With DD-RSH-CAM, we obtain for a substitutional vanadium impurity at the Sb site in rhombohedral antimony telluride (remark: this charge state isn't settled) a nearest-neighbor V-Te distance (charge state -1) of 2.90 Å and an off-center displacement of V (charge state -1) of 0.22 Å.